DFT results

compound	case	functional	remark	result
In on Hf's site near the interface of amorphous HfO2 on amorphous InGa3Zn2O8	5.7 Å into the amorphous HfO2 from interface 1, at a site bonded to 7 O	TASK	one site in one model; a metastable level in HSE06; the glass itself may hold the carrier; the same calculation in HSE06 missed its lab check	E(0/-1) − E_V, with E_V of amorphous InGa3Zn2O8 0.43 eV
oxygen interstitial near the heterointerface of an amorphous Al2O3 film on amorphous InGa3Zn2O8	5.4 Å into the amorphous Al2O3 from interface 1, bonded to 1 Al + 1 O at charge 0, bonded to 3 Al at charge -2	HSE06	one site in one model; this method missed its lab check	E(0/-2) − E_V, with E_V of amorphous InGa3Zn2O8 1.98 eV; E_CBM(a-InGa3Zn2O8) − ε(0/-2) 0.88 eV; E(0/-2) − E_V, with E_V of amorphous Al2O3 1.62 eV; E_CBM(a-Al2O3) − ε(0/-2) 3.82 eV